- rock salt AlN with Li on 16.7% of the cation sites and Ta on 16.7% of the cation sites, stress-free, one quasi-random Al32Li8Ta8N48 cell: DFT-LDA (remark: not checked against measurements) lattice constant a 4.107 Å
- GaSb (gallium antimonide) [F-43m], recoiling Sb atom, 4-fold coordinated by Ga, 144 atoms in the cell, 0 K, knock-on direction ≈3° from [100] and 52° from an outward bond vector, Ga atom 4.7 Å ahead and 2.0 Å off that line, one run with recoil energy 13.1 eV: HSE06 on r2SCAN geometries (remark: not checked against measurements; the atoms were still rearranging at a trajectory's end) energy stored in the relaxed damage 1.56 eV
- a shorted capacitor of wurtzite Al0.67Sc0.33N (0001) between Ru(0001) electrodes, 8 cation planes thick, ordered alloy with zigzag chains of the rarer cation, hcp Ru strained to fit the film, abrupt single-domain model, with 2/3 N added for each outermost cation at its top interface, polarized away from the top interface, at the interface that the polarization points away from: r2SCAN+rVV10 (remark: not checked against measurements) distance from the film's outermost cations to the electrode's first plane 3.16 Å, buckling of the electrode's first plane 0.53 Å, Bader charge of the nearer half of the electrode 5.13 e/nm², mean Bader charge of the film's outermost N -1.36 e, greatest height of the film's N beyond its outermost cations 2.19 Å
- reaction of Ti(OH)I3 with H2O to form Ti(OH)2I2 and HI in the gas phase: transition-state theory with Eckart tunneling on PBE0-D3(BJ)//ωB97X-D3(BJ) (remark: the same calculation in ωB97M-V missed its lab check on rates; a structure keeps a stray imaginary mode) log10 of the rate constant in cm³ molecule⁻¹ s⁻¹ (100 °C, high-pressure limit) -17.3, log10 of the rate constant in cm³ molecule⁻¹ s⁻¹ (200 °C, high-pressure limit) -16.5, log10 of the rate constant in cm³ molecule⁻¹ s⁻¹ (300 °C, high-pressure limit) -15.9, log10 of the rate constant in cm³ molecule⁻¹ s⁻¹ (400 °C, high-pressure limit) -15.4
- HfZrO4 [Pc], Al on Zr's site next to F on O's site, polar orthorhombic phase, Hf and Zr in alternate (001) planes, charge +1, spin 1/2, on the O site with 2 Hf and 1 Zr at a mean 2.11 Å, about C1 symmetry, nucleus: Hf with 7 O at 2.05 to 2.29 Å, 3.64 Å from the atom with the most spin: hybrid DFT (HSE06) (remark: a lower, rearranged state exists; the isotropic part lacks core polarization) isotropic ¹⁷⁷Hf hyperfine coupling a -3.96 MHz, axial ¹⁷⁷Hf hyperfine coupling b (A∥ = a + 2b) 0.33 MHz
- elementary step RuCl2(CO)3(ads) + H(ads) → RuCl(CO)3(ads) + HCl(ads) on Al-terminated RuAl(100) at a precoverage of 13.0 H nm⁻², 1.07 nm² surface supercell: RPBE//rev-vdW-DF2 (remark: the layer rearranges into a higher form than its reference, and a lower one may exist; it may split as it lands; only an estimate, as no saddle converged) activation barrier from the separately adsorbed reactants 2.32 eV
- amorphous Si3N4 with 4.3 NH2 and 4.3 NH per nm², etch step (*N)2SiF2 + HCl(g) → (*N)SiClF2 + *NH (HCl breaking the Si-N back bond; once the site has reacted with 1 HF), at the Si that starts bonded to F at 1.59, F at 1.60, N at 1.71 and N at 1.73 Å, whose 1.71 Å bond breaks, 1.16 nm² cell: rev-vdW-DF2//r2SCAN+rVV10 (remark: r2SCAN+rVV10 missed its lab check on barriers; a higher saddle may lie on the way; its edge-sharing tetrahedra may be unusually reactive; one patch of a glass that a learned potential made; one site of one small amorphous model; the saddle covers only a later part of the step; the saddle covers only part of the step; the saddle may be that of another motion; the surface is metastable, as it has a lower form) reverse barrier 0.78 eV
- SiH4(ads) → SiH3(ads) + H(ads) on iPr-dad-precovered (0.6 nm⁻²) Co/Si-terminated CoSi(100), 1.56 nm² cell, iPr-dad: 1,4-diisopropyl-1,4-diazabutadiene: RPBE//rev-vdW-DF2 (remark: not checked against measurements; an adsorbed state may be short-lived) reaction energy (each species adsorbed separately) -0.26 eV
- NbN (niobium mononitride) [P-6m2], interstitial Os: PBEsol on r2SCAN geometries (remark: not checked against measurements) solution energy (against bulk Os) 11.96 eV
- amorphous In-Ga oxide (In:Ga = 3:1), O atom (bonded to 4 In; to 3 In without the defect; 2.77 Å from the defect) at an O vacancy with one H 2.3 Å away (charge -1; as H on metal; the missing O was bonded to 3 In; the metals nearest to the vacant site are In at 1.3 Å, In at 2.0 Å, In at 2.5 Å, In at 3.7 Å and In at 3.8 Å): LAK on r2SCAN geometries (remark: such values missed their lab check; a learned potential made the glass; the structure isn't a minimum in HSE06; it may ionize in a larger cell; metals trap two of the electrons, and in HSE06 such forms are almost never as stable as charge +1) quadrupole coupling C_Q of ¹⁷O 1.53 MHz
- polar orthorhombic hafnia [Pca21], defect pair of a C atom occupying an O lattice site and a C atom occupying an O lattice site, charge +1, spin 1/2, on the O site with 4 Hf at a mean 2.18 Å and the O site with 4 Hf at a mean 2.18 Å, about C1 symmetry, nucleus: C with 1 C at 1.31 Å and 4 Hf at 2.23 to 2.58 Å, part of the defect and with the most spin: DD-PBE0 on HSE06 geometries (remark: the electron may be partly the host's own) isotropic ¹³C hyperfine coupling a 5.19 MHz, axial ¹³C hyperfine coupling b (A∥ = a + 2b) 27.8 MHz, net spin on the atom (in its Voronoi cell) 0.303 electrons
- transition state of the gas-phase protolysis NbH3Cp2 + HCOOH → NbH3(HCOO)Cp + CpH, on the S = 0 spin surface: ωB97X-D3(BJ) H-C distance (forming bond) 1.34 Å, H-C Mayer bond order (forming bond) 0.50
- β-gallium(III) oxide [C2/m], C atom occupying an O lattice site, threefold O site bonded to two tetrahedral Ga, defect charge -1, 1 unpaired electron, 1×10²⁰ cm⁻³ defects, no phonon scattering by free carriers: r2SCAN + T-matrix and Boltzmann transport (remark: this method missed its lab check on dopants that give free carriers; the defect's scattering is probably a little low; leaves out scattering by the defect's spin or reorientation; the longest shear waves are probably too slow) mean phonon-defect scattering rate from the force-constant change alone (1 THz) 0.074 ns⁻¹
- single Nb adatom on the Al(111) surface: transition-state theory on RPBE with r2SCAN+rVV10's prefactor (remark: the same calculation in r2SCAN+rVV10 missed its lab check on barriers; functionals disagree on its spin; the prefactor is assumed, and may be tenfold off) rate per path of exchange with a surface atom (25 °C) 190000 s⁻¹, rate per path of exchange with a surface atom (100 °C) 5.2e+06 s⁻¹, rate per path of exchange with a surface atom (250 °C) 2.2e+08 s⁻¹, rate per path of exchange with a surface atom (400 °C) 1.8e+09 s⁻¹
- amorphous Al3O3N, reaction Al-N + HCl → Al-Cl + H-N of one molecule with one Al-N bond, at one 1.97 Å bond picked for a low transition state and for a low product, with the attacked Al bonded to 2 O and 2 N, and the leaving N to 4 Al at angles of 106°, 113° and 117° to the bond: r2SCAN+rVV10 (remark: a learned potential made the glass; other bonds change too; the molecule falls apart with no barrier; includes a lasting rearrangement of the glass) zero-point correction to the reaction energy (from the free gas and the empty glass) 0.17 eV
- BAs [F-43m], under a constant hydrostatic tension of 2 GPa, in tension along [100], other stresses relaxed, stress and strain counted from the hydrostatic state: DFT (r2SCAN) transverse strain (along [010], at 30% tensile strain) -0.4 %, transverse strain (along [010], at 32.5% tensile strain) -0.4 %, transverse strain (along [010], at 35% tensile strain) -0.3 %, transverse strain (along [010], at 37.5% tensile strain) -0.4 %